Li2GeMoN4 in I-4, No. 82
functional: DFT (r2SCAN)
V/N: 11.8 Å³/atom